{"compound": "Ba2CaMg3F12", "space_group": "No. 166", "method": "r2SCAN", "mean Bader basin volume (Ba) [Å³]": 25.3, "mean Bader basin volume (Ca) [Å³]": 12.3, "mean Bader basin volume (Mg) [Å³]": 4.3, "mean Bader basin volume (F) [Å³]": 14.4}
{"compound": "La3Ag2In2", "space_group": "No. 12", "method": "r2SCAN", "unscreened plasma energy of free electrons [eV]": 2.22, "least unscreened plasma energy over polarisations [eV]": 1.88, "lowest plasmon [eV]": 11.03, "plasmonic quality −ε1/ε2 at 633 nm": 0.34, "sunlight absorbed by an opaque piece [%]": 43, "daylight through a 10 nm film [%]": 34}
{"compound": "Li3CuTe2", "space_group": "Ibam", "method": "r2SCAN shifted to the HSE06 gap", "refractive index at 589 nm (along a)": 2.79, "refractive index at 589 nm (along b)": 2.78, "refractive index at 589 nm (along c)": 2.73}
{"compound": "C11H14ClN3O2S", "space_group": "No. 2", "method": "r2SCAN+rVV10", "energy above hull [meV/atom]": 183, "cohesive energy [eV/atom]": 4.69, "density [g/cm³]": 1.55}
{"compound": "Ac4BCl5", "space_group": "No. 71", "method": "r2SCAN+rVV10", "states at Fermi level with spin-orbit coupling [per eV per atom]": 0.41}
{"compound": "Y2Ni4InSi3", "space_group": "No. 115", "method": "r2SCAN", "colour CIELAB (L*)": 74, "colour CIELAB (a*)": 2, "colour CIELAB (b*)": 4, "colour CIELAB (C*)": 5}
{"compound": "Ti2CoNi5", "space_group": "No. 55", "method": "r2SCAN + spin-orbit coupling", "orbital moments (spins along a, Ti) [μB]": -0.003, "orbital moments (spins along a, Co) [μB]": 0.032, "orbital moments (spins along b, Ti) [μB]": -0.003, "orbital moments (spins along b, Co) [μB]": 0.032}
{"compound": "Fr2NbAt6", "space_group": "I4/mmm", "method": "r2SCAN+rVV10", "net magnetic moment [μB per atom]": 0.0}
{"compound": "Ba3SrN2F2", "space_group": "No. 8", "method": "r2SCAN", "electron mass (along b) [m_e]": 0.55, "electron mass (at 19° from a) [m_e]": 0.56, "electron mass (at 19° from the normal to the ab plane) [m_e]": 0.81}
{"compound": "Ag2MgScF7", "space_group": "No. 44", "method": "r2SCAN", "electron density of states mass [m_e]": 0.61, "effective density of conduction states at 300 K [per cm³]": 1.2e+19, "distance to the next conduction band [eV]": 2.29, "hole mass [m_e]": 20, "hole density of states mass [m_e]": 15, "effective density of valence states at 300 K [per cm³]": 1.5e+21}
{"compound": "GdScZn4", "space_group": "No. 191", "method": "r2SCAN", "electrons per atom (filled shells, Gd 5d)": 2.6, "band centre from the Fermi level (filled shells, Gd 5d) [eV]": -1.73, "electrons per atom (filled shells, Gd 4f)": 7.0, "band centre from the Fermi level (filled shells, Gd 4f) [eV]": -5.49, "electrons per atom (filled shells, Sc 3d)": 2.2, "band centre from the Fermi level (filled shells, Sc 3d) [eV]": -1.63}
{"compound": "Ba3Pd2As3", "space_group": "No. 63", "method": "r2SCAN+rVV10", "states at the Fermi level [per eV per atom]": 0.27}